DFT results

Compound, Space group, System, Functional, Remark, Result, expt.
Ni5Cu3Al4, P3m1, at 5 GPa, PBEsol, -, unit cell dimension a 3.981 Å; unit-cell parameter c 9.831 Å; ρ 7.286 g cm⁻³; average nearest-neighbour interatomic distance 2.412 Å; shortest center-to-vertex distance in the Al coordination polyhedron 2.382 Å; maximum distance from Al to its first-shell neighbors 2.920 Å, -
CsCl-type AuMg, -, -, PET-OMAD-S (machine-learned potential), -, bulk modulus 86 GPa, -
rhombohedral HfZrC₂, R3̄m, -, PBE, -, density of states within about 0.2 eV of the Fermi energy 0.144 states/eV per atom, -
hexagonal Ba₃Ir₂MnO₉, P6₃/mmc, -, PBE+U, -, max. atomic spin moment m_s 4.520 Bohr magnetons, -
tetragonal SrCaAl₂O₆, P4/mmm, using the SrCaFe₂O₆ cell parameters, PBE, -, average nearest-neighbour interatomic distance 2.061 Å; mean distance between the aluminum site and the 6 closest atoms 1.905 Å, -
hexagonal SiGe, P6̄m2, -, PET-MAD-S 1.6 (machine-learned potential), -, bulk modulus 77 GPa, -
sphalerite-type CdSe, -, biaxially strained by -1.5% in the (111) plane, PBEsol0, -, theoretical band gap E_g 1.78 eV, "unstrained CdSe (zincblende, F-43m): band gap 1.7 eV (300 K)"
InS, -, "2D sheet, strained +1.5% along both in-plane axes", revPBE+D3(BJ), -, IP 6.28 eV, -
tetragonal Co₃Pt₂Cu₃, P4mm, under +1.8% shear between [001] and [110], PBEsol, -, density of states within about 0.2 eV of the Fermi energy 0.883 states/eV per atom; spin polarization around the Fermi energy -56.12 %; max. atomic spin moment m_s 1.723 Bohr magnetons; ΔE vs. the undeformed cell 1.465 meV/atom; shear stress component 2.160 GPa, -
hexagonal AlB₅N₆, P6̄m2, -, SevenNet-l3i5+D3(BJ) (machine-learned potential), -, atomic volume 11.1 Å^3/atom, -
AuScO2, P4/mmm, -, vdW-DF2, doubtful: it includes the strain energy of another functional's geometry, heat of formation -1.73 eV/atom, -
HfAs, Fm-3m, -, r2SCAN, -, bulk modulus 137 GPa, -